DFT results

AlN (F-43m), density: 18, kelvin: 300, masses: electron 0.8 hole 8.53; the equilibrium of donors and electrons; Fermi level at 300 K, below the conduction-band bottom 0.09 eV; share of the dopant's charge that native defects cancel 0.0 %